Relaxed structures from a DFT study of an O vacancy near the interface of amorphous HfO2 on amorphous Al2O3

They can include metastable forms and reference structures, such as a clean host or a free molecule. Learned potentials proposed many of the starting structures, and made any amorphous part.

A periodic cell (Al52Hf40O157, charge -2), relaxed in HSE06:
249
Lattice="11 0 0 0 11 0 0 0 23.3476" pbc="T T T"
Al 3.331 7.179 0.004
O 0.776 4.534 0.143
Hf 0.058 6.574 0.254
Hf 1.202 9.539 0.353
O 2.41 0.203 0.492
Hf 4.712 2.299 0.453
O 9.69 3.076 0.501
O 3.778 5.468 0.511
O 7.175 7.28 0.564
Hf 8.174 1.853 0.798
Hf 4.537 10.005 0.959
O 1.77 7.636 1.119
Hf 8.082 8.957 1.082
O 10.067 8.232 1.157
O 4.448 7.822 1.317
O 8.61 10.996 1.431
O 7.466 4.975 1.561
O 1.019 1.97 1.675
O 6.332 9.833 1.788
Hf 5.345 5.82 1.889
O 4.4 1.118 1.98
O 5.053 3.754 1.97
O 10.176 5.632 1.985
Hf 0.088 3.792 2.165
O 0.832 9.91 2.325
O 7.03 1.759 2.563
O 3.379 9.928 2.566
Hf 2.36 0.747 2.758
Hf 2.884 7.986 3.037
O 1.641 4.434 3.072
Hf 10.624 8.401 3.182
O 8.456 9.05 3.156
Hf 8.432 5.277 3.307
O 3.892 6.272 3.32
O 6.641 6.496 3.436
Hf 7.4 10.912 3.383
O 9.568 3.495 3.524
O 1.141 7.242 3.62
Hf 5.319 2.658 3.701
O 3.494 1.866 4.113
O 9.42 6.958 4.193
O 7.134 3.966 4.303
O 8.999 0.591 4.437
O 1.281 0.856 4.441
O 4.559 4.261 4.654
Hf 2.608 5.141 4.653
Hf 7.463 7.938 4.746
O 6.426 9.777 4.725
O 3.171 8.596 4.87
O 10.783 9.155 5.029
O 6.493 1.559 5.117
Hf 8.412 2.528 5.067
Hf 10.777 0.126 5.496
O 1.935 3.499 5.603
Hf 5.67 5.591 5.754
O 7.691 6.069 5.799
O 5.713 7.615 5.788
O 1.246 5.962 5.905
O 4.202 0.28 6.007
Hf 4.565 9.296 5.986
Hf 2.645 1.633 6.137
Hf 10.613 7.154 6.118
O 10.259 2.065 6.176
O 10.02 5.08 6.173
O 8.557 8.61 6.235
O 3.803 5.934 6.553
O 1.397 0.044 6.822
O 8.094 3.182 6.921
O 4.366 2.806 6.99
Hf 0.671 4.186 7.053
Hf 5.631 1.202 7.216
O 1.023 8.142 7.391
O 9.901 10.616 7.402
O 7.717 0.815 7.511
Hf 8.425 5.122 7.504
O 6.257 5.014 7.597
Hf 7.922 9.829 7.593
O 5.86 10.06 7.656
O 1.588 2.436 7.836
O 9.612 6.938 7.871
Hf 2.841 7.151 7.972
Hf 9.431 1.797 8.088
Hf 0.669 9.888 8.341
O 10.071 3.801 8.429
O 1.519 5.399 8.393
O 3.815 0.752 8.549
Hf 4.856 3.992 8.665
O 5.971 2.313 8.934
O 4.045 5.805 9.336
Hf 4.312 9.794 9.314
O 10.993 0.797 9.364
O 8.39 9.233 9.378
O 8.386 5.486 9.547
Hf 2.237 1.574 9.568
O 3.16 3.427 9.692
O 2.129 10.278 9.702
Hf 9.434 7.344 9.884
O 10.975 8.704 9.931
O 8.869 2.177 9.991
O 2.139 7.267 10.107
O 5.845 8.49 10.124
Hf 2.181 5.184 10.284
O 5.913 10.956 10.357
Hf 9.572 4.058 10.529
O 0.736 3.812 10.586
O 5.623 3.942 10.78
Hf 4.394 7.255 10.784
Hf 5.611 1.843 10.889
O 10.472 6.046 11.051
Hf 7.251 9.608 11.08
O 3.725 1.436 11.23
Hf 10.199 0.836 11.278
O 3.594 9.037 11.328
Hf 1.524 8.89 11.373
O 8.406 7.891 11.528
O 1.288 1.444 11.567
O 8.264 0.297 11.79
O 8.217 4.412 12.047
Al 6.482 4.783 12.025
O 3.17 5.903 12.019
O 6.137 6.5 12.002
O 10.151 2.67 12.132
O 10.972 10.13 12.132
Al 0.851 3.16 12.228
Al 2.739 1.196 12.705
O 6.468 2.049 12.72
Al 10.725 6.263 12.791
Al 7.44 7.319 12.944
O 1.082 7.447 12.878
O 6.832 9.094 13.018
O 0.593 4.746 13.137
Al 8.123 1.322 13.337
O 2.104 10.482 13.257
O 2.219 2.889 13.362
O 9.038 6.315 13.587
Al 2.715 6.598 13.607
O 4.242 0.64 13.652
O 9.8 0.715 13.743
O 6.55 4.573 13.838
Al 8.336 4.53 13.942
Al 0.32 10.676 13.886
O 3.502 8.188 14.038
Al 5.626 1.526 14.199
O 8.621 2.808 14.311
Al 3.563 10.015 14.258
O 4.351 5.852 14.506
O 7.017 0.46 14.555
Al 1.499 4.076 14.672
O 6.725 7.297 14.746
Al 6.825 9.691 14.674
O 0.847 1.2 14.916
Al 10.206 2.108 14.928
Al 4.87 7.515 15.015
Al 5.372 4.596 15.117
O 1.932 5.822 15.071
O 10.811 9.633 15.229
O 5.164 9.499 15.307
O 5.222 2.783 15.402
O 10.828 3.786 15.382
O 8.219 9.157 15.627
O 8.406 5.189 15.802
O 3.079 10.824 15.782
Al 8.198 7.269 15.854
Al 2.191 1.349 16.029
O 2.405 3.197 15.983
O 9.969 7.061 16.206
O 9.648 1.206 16.347
Al 9.32 10.407 16.337
Al 10.232 5.169 16.433
Al 0.035 8.44 16.506
O 4.298 7.34 16.688
Al 2.26 6.25 16.794
O 5.837 4.875 16.874
Al 4.347 10.302 16.99
O 1.608 7.914 17.15
Al 5.503 2.393 17.165
Al 7.617 4.663 17.329
O 5.3 0.721 17.375
O 7.242 2.848 17.38
O 0.713 5.501 17.353
O 7.357 7.156 17.471
Al 8.506 1.648 17.566
O 10.334 9.688 17.637
O 8.003 10.975 17.596
O 2.477 1.553 17.741
Al 2.528 3.39 17.771
Al 5.618 7.618 17.794
O 9.588 4.378 17.944
O 3.177 5.174 17.889
O 5.52 9.331 18.022
O 2.953 10.069 18.193
O 4.396 3.17 18.404
Al 4.886 4.986 18.436
Al 2.111 8.657 18.676
Al 6.855 10.266 18.68
O 1.166 3.543 18.948
Al 0.152 5.047 19.026
O 9.142 2.05 19.128
O 7.619 5.134 19.064
Al 2.689 0.512 19.235
O 5.313 6.583 19.155
Al 8.016 6.984 19.247
Al 10.691 10.377 19.232
O 9.735 6.879 19.497
O 7.659 8.881 19.481
O 0.86 0.632 19.551
Al 8.82 3.842 19.575
O 0.676 8.986 19.669
O 3.057 7.933 19.94
O 1.123 6.256 19.955
O 6.708 0.438 20.079
Al 1.005 2.307 20.195
O 5.348 4.447 20.249
O 2.755 1.997 20.274
Al 3.976 3.223 20.377
O 9.453 10.79 20.387
Al 8.267 1.286 20.517
O 10.266 4.224 20.543
Al 0.007 7.552 20.454
O 3.791 10.658 20.517
O 7.823 3.042 20.826
Al 2.7 6.323 20.772
Al 5.739 6.102 20.955
O 7.267 7.007 20.96
O 2.989 4.546 21.109
Al 3.991 8.905 21.129
Al 5.288 0.326 21.239
Al 7.261 8.739 21.191
O 5.073 2.257 21.396
O 5.674 9.393 21.509
Al 6.386 3.501 21.625
O 4.34 6.979 21.692
O 0.505 2.434 21.908
Al 9.535 10.65 22.136
O 0.054 8.074 22.155
O 8.479 1.04 22.289
Al 10.393 3.891 22.359
O 6.43 5.114 22.362
O 1.96 6.367 22.413
O 8.386 9.333 22.421
O 9.459 5.542 22.712
O 3.154 8.992 22.768
Al 2.525 4.593 22.89
O 0.072 10.954 22.869
O 5.183 0.413 23.012
O 2.856 2.834 23.224
Al 1.376 1.602 23.286
O 6.624 2.744 23.277
Al 7.79 5.734 23.322

A periodic cell (Al104Hf80O315, charge +2), relaxed in HSE06:
499
Lattice="11 11 0 -11 11 0 0 0 23.3476" pbc="T T T"
Al 3.316 7.167 0.037
Al 3.31 18.149 0.016
O 0.751 4.503 0.159
O 0.753 15.514 0.153
Hf 0.049 17.547 0.24
Hf 0.049 6.536 0.267
Hf 1.186 9.481 0.32
Hf 1.188 20.492 0.334
Hf 4.677 13.249 0.428
Hf -6.308 13.292 0.44
O -1.338 3.06 0.512
O 3.771 5.455 0.538
O -8.589 11.16 0.535
O -1.327 14.081 0.514
O 3.75 16.433 0.527
O 7.113 7.24 0.642
O -3.841 7.274 0.599
O 2.415 11.147 0.569
Hf 8.154 12.826 0.799
Hf -2.834 12.852 0.807
Hf -6.489 9.977 0.965
Hf 4.485 9.999 1.035
Hf 8.059 8.924 1.067
Hf -2.932 8.956 1.061
O -0.957 19.215 1.149
O 1.781 7.619 1.183
O -0.945 8.22 1.151
O 1.737 18.598 1.165
O -6.585 7.798 1.337
O 4.403 7.828 1.375
O -2.406 10.995 1.476
O 8.575 10.969 1.483
O -3.557 4.977 1.577
O -3.534 15.962 1.589
O 0.972 1.907 1.681
O 0.977 12.929 1.68
Hf 5.364 5.795 1.847
O -4.683 9.828 1.777
O 6.308 9.81 1.791
Hf -5.683 5.76 1.855
O -0.835 5.596 2.009
O -6.608 12.142 2.018
O 4.39 12.082 2.005
O -5.94 14.739 1.968
O 5.035 14.703 1.955
O -0.826 16.626 2.018
Hf 0.046 3.73 2.135
Hf 0.062 14.76 2.142
O 0.856 9.897 2.323
O 0.871 20.845 2.349
O -7.575 9.907 2.64
O 7.049 12.745 2.634
O -3.953 12.752 2.612
O 3.431 9.885 2.797
Hf -8.666 11.692 2.75
Hf 2.299 11.682 2.755
O 1.65 4.359 2.988
O 1.635 15.403 3.044
Hf 2.878 7.944 3.099
Hf -0.373 8.415 3.141
Hf 2.878 18.971 3.058
Hf -0.354 19.33 3.147
O -2.576 9.042 3.153
O 8.425 9.002 3.156
Hf -2.564 5.259 3.297
O 3.898 6.243 3.339
Hf 7.389 10.866 3.339
Hf -2.561 16.248 3.32
O 3.885 17.25 3.332
Hf -3.625 10.886 3.362
O -1.475 3.474 3.539
O -4.409 6.431 3.499
O -1.467 14.468 3.533
O -4.414 17.422 3.516
O 1.128 7.254 3.626
Hf -5.72 13.561 3.647
Hf 5.254 13.581 3.669
O 1.154 18.176 3.703
O -1.603 6.974 4.15
O -7.546 12.801 4.148
O 3.433 12.799 4.108
O -1.597 17.948 4.189
O -3.915 3.981 4.355
O -9.753 11.825 4.442
O -3.912 14.958 4.357
Hf 2.626 5.008 4.545
O 8.93 11.533 4.492
O -2.052 11.563 4.49
O 1.217 11.808 4.457
O -6.477 15.148 4.598
O 4.508 15.211 4.566
Hf 2.59 16.102 4.595
Hf -3.566 7.936 4.701
Hf 7.458 7.911 4.744
O -4.69 9.718 4.676
O 6.325 9.73 4.698
O -7.792 8.471 4.951
O -0.28 9.171 4.982
O -0.26 20.137 4.983
Hf -2.637 13.5 5.061
Hf 8.371 13.493 5.053
O 3.132 8.275 5.229
O -4.553 12.523 5.153
O 6.419 12.582 5.196
Hf -5.215 5.525 5.536
Hf -0.284 11.095 5.517
Hf 10.744 11.097 5.475
O 1.83 14.467 5.535
O 1.841 3.483 5.603
Hf -5.267 16.507 5.588
O -3.201 6.066 5.759
O -5.274 7.528 5.81
O -3.254 17.042 5.766
O 1.285 6.049 5.859
O 5.732 7.556 5.851
Hf -6.371 9.233 6.003
Hf 4.689 9.314 6.013
O -0.749 2.032 6.146
Hf -0.639 7.213 6.099
O -6.841 11.215 6.098
O 4.124 11.231 6.075
Hf -8.396 12.606 6.097
Hf 2.569 12.581 6.059
O 1.346 17.032 6.067
Hf -0.48 18.171 6.089
O -2.465 8.639 6.198
O 8.54 8.619 6.234
O -0.741 13.072 6.224
O -0.945 16.085 6.15
O -0.913 5.141 6.264
O 3.808 5.748 6.376
O 3.866 16.626 6.586
O -9.603 11.033 6.834
O 4.206 13.753 6.808
O -2.835 3.19 6.913
O 1.377 10.963 6.855
O -2.917 14.15 6.936
Hf 2.577 7.166 7.041
Hf 0.614 15.058 7.008
Hf 0.716 4.24 7.105
O -6.634 13.761 7.058
Hf -5.385 12.158 7.225
Hf 5.593 12.275 7.221
O 0.783 8.222 7.274
O 0.897 19.193 7.309
O -1.119 10.614 7.44
O 9.883 10.641 7.425
O -4.715 4.998 7.452
Hf -2.591 5.107 7.54
O -4.739 15.999 7.505
Hf -2.58 16.114 7.487
Hf 7.908 9.882 7.579
O 5.845 10.111 7.645
O -3.306 11.751 7.562
O 7.683 11.867 7.594
Hf -3.053 9.77 7.678
O -5.098 9.991 7.693
Hf 2.497 17.896 7.684
O -7.284 8.577 7.814
O 1.58 13.366 7.836
O 1.641 2.459 7.862
O -1.55 7.018 7.904
O 3.643 8.74 7.854
O -1.425 17.926 7.869
Hf -1.552 1.82 8.062
Hf -1.638 12.798 8.108
Hf 4.579 15.218 8.19
O 1.745 16.064 8.328
O -0.863 3.819 8.439
O 1.612 5.658 8.377
Hf 0.62 9.935 8.394
O -0.956 14.813 8.449
Hf 0.638 20.925 8.354
O -7.083 11.637 8.686
O 3.914 11.87 8.706
O 5.867 13.643 8.739
Hf -6.031 14.993 8.664
O -4.988 13.289 8.964
O 3.987 16.977 9.234
O 0.101 0.795 9.359
O 4.145 5.936 9.417
O 8.278 9.273 9.372
Hf -6.653 9.715 9.428
Hf 4.238 9.996 9.449
O -0.092 11.805 9.415
O -2.451 9.287 9.49
O -2.691 16.505 9.535
O 3.218 3.486 9.625
O -2.558 5.46 9.592
Hf -8.71 12.545 9.584
O -8.837 10.215 9.737
O 2.077 10.467 9.743
Hf 2.083 12.658 9.672
O 3.388 14.389 9.753
O 1.798 18.145 9.789
Hf -1.518 7.281 9.932
Hf -1.649 18.377 9.878
O -0.125 19.759 9.902
O -2.017 2.148 9.995
O 0.255 8.478 9.995
O -2.2 13.208 10.021
O -5.055 8.304 10.076
O 5.722 8.603 10.122
Hf 2.274 5.12 10.175
Hf 2.209 16.232 10.305
O 5.785 11.154 10.45
O -5.161 10.809 10.479
O 0.875 14.722 10.536
Hf -1.472 15.112 10.53
O 0.854 3.785 10.556
Hf -1.394 4.005 10.579
Hf 5.154 13.251 10.593
O -5.367 14.927 10.806
O 5.521 15.379 10.763
Hf -6.117 6.778 10.896
Hf 4.663 7.108 10.916
O 3.344 8.686 10.938
Hf -5.3 12.789 10.911
O -0.43 5.985 11.046
O -7.36 8.567 11.032
O -0.577 17.046 11.027
Hf -3.695 9.549 11.147
Hf 7.186 9.796 11.079
O 3.5 12.349 11.246
O -7.21 12.514 11.225
Hf 1.524 19.736 11.232
Hf -0.691 0.805 11.282
Hf -0.92 11.936 11.329
O 1.379 1.43 11.549
O -2.662 18.985 11.5
O -2.528 7.837 11.57
Hf 1.399 9.036 11.589
O 1.132 12.431 11.693
O -2.849 11.336 11.821
O 8.302 11.364 11.802
O 3.073 6.077 11.862
O 6.194 6.452 12.044
O 3.252 16.972 11.954
O -0.725 2.644 12.143
O -2.72 4.288 12.103
O -0.887 13.802 12.1
O -2.777 15.451 12.075
Al -4.501 15.681 12.108
O 0.082 21.092 12.103
Al 0.964 3.156 12.224
O -4.67 6.344 12.193
O -0.169 10.155 12.162
Al 0.832 14.202 12.245
Al 6.516 15.456 12.207
O 6.023 13.511 12.486
Al -8.184 12.19 12.719
Al -0.217 6.212 12.794
Al 2.637 12.225 12.778
O -4.537 13.143 12.765
Al -0.272 17.283 12.775
O 1.133 18.415 12.797
O 1.067 7.48 12.879
O 6.746 9.14 12.963
Al -3.506 18.384 12.96
O 0.731 4.751 13.114
Al -3.412 7.25 13.063
O -4.075 9.045 13.064
O 0.641 15.799 13.087
O 2.06 10.425 13.227
O -8.806 10.494 13.266
O 2.307 2.877 13.373
Al 8.286 12.289 13.359
Al -2.918 12.383 13.398
O 2.22 13.943 13.354
O -1.857 6.242 13.593
Al 2.727 6.619 13.598
O -6.671 11.609 13.608
O -1.942 17.372 13.561
Al 2.786 17.626 13.602
O 4.152 11.688 13.664
O 9.903 11.668 13.737
O -1.205 11.819 13.688
O 3.567 8.224 13.892
Al -10.577 10.633 13.889
Al 0.255 10.733 13.921
O -4.443 15.586 13.895
Al -2.561 4.508 14.043
O -4.327 4.553 14.005
O -7.425 8.208 13.996
Al 5.524 12.716 14.001
Al -2.652 15.585 14.002
Al -5.377 12.558 14.239
O -2.309 2.758 14.296
Al -7.374 10.026 14.289
Al 3.572 10.049 14.284
O 6.913 11.597 14.288
O -2.386 13.855 14.341
O 4.358 5.877 14.383
O 4.414 16.871 14.449
Al 6.783 9.823 14.602
O -3.983 11.484 14.573
Al 1.543 4.092 14.692
O 6.748 7.321 14.703
Al -4.143 9.709 14.707
Al 1.523 15.117 14.682
O -4.195 7.283 14.808
O 0.908 1.197 14.933
Al -0.708 2.092 14.95
O 0.858 12.226 14.878
Al -0.797 13.171 14.946
Al -6.074 7.53 15.023
Al 4.904 7.551 14.957
O 1.963 5.861 15.07
Al -5.662 15.62 15.139
O 1.988 16.853 15.054
O -0.212 9.669 15.237
Al 5.397 15.625 15.17
O -0.137 20.619 15.228
O -5.797 9.485 15.315
O 5.154 9.541 15.259
O -0.171 14.851 15.338
O -0.151 3.813 15.351
O -5.808 13.798 15.432
O 5.177 13.814 15.381
O 8.195 9.259 15.526
O -2.775 9.192 15.691
O 3.029 10.802 15.794
O -7.841 10.872 15.79
O -2.58 16.229 15.796
O -2.529 5.175 15.856
Al -2.807 18.349 15.854
O 2.426 3.224 16.002
Al -2.789 7.327 15.975
Al 2.18 12.358 16.047
O 2.377 14.2 15.99
Al -8.761 12.373 16.055
O -1.02 7.095 16.242
O -1.042 18.11 16.203
Al 9.34 10.412 16.337
O -1.352 12.233 16.34
O 9.658 12.206 16.34
Al -1.685 10.435 16.407
Al -0.766 16.22 16.44
Al -0.744 5.18 16.471
Al 0.049 8.474 16.523
Al 0.066 19.45 16.526
O 4.308 7.339 16.612
O -6.685 7.32 16.678
Al 2.281 6.277 16.811
Al 2.296 17.269 16.802
O -5.168 15.918 16.868
O 5.854 15.894 16.906
Al -6.637 10.326 17.04
Al 4.314 10.327 17.017
Al 5.502 13.39 17.137
O 1.621 7.938 17.162
Al -5.488 13.399 17.198
O 1.638 18.929 17.162
O 7.246 13.846 17.341
Al -3.382 15.691 17.316
O 0.727 16.53 17.336
Al -3.37 4.653 17.354
O 0.745 5.509 17.362
O -5.646 11.721 17.42
O 5.309 11.718 17.372
O -3.754 13.878 17.363
O -3.649 18.199 17.447
O -3.649 7.163 17.535
O -2.974 11.007 17.644
O 7.995 10.974 17.572
Al 8.503 12.647 17.562
Al -2.488 12.686 17.579
O -0.663 20.694 17.636
O -0.639 9.713 17.657
O 2.49 12.553 17.748
Al 2.553 3.415 17.793
Al -5.398 7.612 17.831
Al 5.601 7.622 17.768
O -8.478 12.575 17.76
Al 2.542 14.392 17.781
O 3.204 5.197 17.897
O -1.406 15.409 17.939
O 3.191 16.171 17.89
O -1.366 4.381 17.988
O -5.482 9.329 18.041
O 5.496 9.333 17.992
O -8.045 10.087 18.204
O 2.943 10.079 18.218
O -6.583 14.188 18.429
O 4.41 14.164 18.406
Al 4.909 5 18.46
Al 4.895 15.972 18.461
Al 2.102 8.667 18.709
Al -4.154 10.289 18.702
Al 6.825 10.283 18.656
Al 2.12 19.67 18.697
O 1.169 14.55 18.941
O 1.198 3.553 18.969
Al 0.172 5.036 19.042
Al 0.166 16.052 19.015
O -3.393 16.156 19.049
O -1.893 2.05 19.135
O -3.369 5.119 19.088
O -1.873 13.09 19.144
O -5.7 6.571 19.189
O 5.318 6.609 19.154
Al -3.002 18.01 19.244
Al -0.305 21.39 19.232
Al -2.996 6.983 19.298
Al -0.305 10.392 19.258
Al -8.31 11.523 19.257
Al 2.679 11.518 19.26
O -3.366 8.893 19.513
O 7.627 8.892 19.466
O -10.141 11.651 19.545
O -1.286 17.916 19.506
Al -2.167 3.837 19.605
O -1.285 6.907 19.552
O 0.856 11.65 19.559
Al -2.185 14.878 19.585
O 0.672 9 19.705
O 0.68 20.002 19.678
O 1.111 6.258 19.984
O 3.046 7.925 19.963
O 1.116 17.266 19.956
O 3.059 18.931 19.957
O 6.693 11.437 20.086
O -4.299 11.451 20.116
Al 1.011 2.315 20.213
Al 0.999 13.324 20.199
O -8.239 12.997 20.305
O 2.75 13.006 20.285
O 5.36 15.426 20.276
O -5.652 15.468 20.276
O -1.549 10.82 20.397
O 9.451 10.788 20.391
Al -7.025 14.232 20.4
Al 3.982 14.212 20.392
Al 0.006 7.562 20.481
O -7.214 10.651 20.541
O 3.764 10.653 20.55
Al -2.738 12.312 20.534
Al 8.254 12.277 20.533
O -0.728 15.245 20.544
Al 0.002 18.566 20.451
O -0.713 4.209 20.563
Al 2.685 6.319 20.803
Al 2.688 17.317 20.781
O 7.852 14.042 20.89
O -3.164 14.078 20.865
Al -5.28 6.091 20.986
Al 5.726 6.122 20.977
O -3.752 7.003 21.006
O -3.739 18.013 20.978
O 2.982 4.543 21.142
O 2.987 15.538 21.12
Al -3.756 8.745 21.214
Al 7.248 8.751 21.172
Al -7.017 8.898 21.15
Al 3.976 8.899 21.15
Al -5.721 11.325 21.265
Al 5.279 11.296 21.257
O 5.063 13.241 21.439
O -5.933 13.272 21.436
O 5.662 9.386 21.507
O -5.341 9.39 21.571
Al -4.617 14.517 21.649
O -6.68 6.967 21.724
O 4.321 6.98 21.725
Al 6.386 14.489 21.651
O 0.489 2.405 21.924
O 0.481 13.425 21.912
Al 9.54 10.625 22.131
Al -1.454 10.669 22.137
O 0.097 8.087 22.197
O 0.075 19.083 22.169
O -2.519 12.047 22.313
O 8.463 11.997 22.315
Al -0.625 14.875 22.347
Al -0.619 3.862 22.359
O -4.601 5.101 22.409
O -2.599 9.34 22.425
O 8.381 9.307 22.425
O -4.602 16.126 22.408
O 1.939 17.343 22.429
O 1.941 6.347 22.457
O -1.549 5.539 22.733
O -1.56 16.539 22.729
O -7.88 8.965 22.789
O 3.131 8.977 22.799
Al 2.51 4.571 22.915
O -10.932 10.941 22.894
O 0.094 10.969 22.881
Al 2.501 15.556 22.889
O -5.848 11.408 23.041
O 5.147 11.36 23.041
O 2.817 13.789 23.231
Al 1.354 1.554 23.291
Al -3.224 5.738 23.324
Al 1.334 12.547 23.287
O -4.382 13.745 23.304
O 6.604 13.715 23.311
O -8.175 13.809 23.253
Al -3.22 16.725 23.338
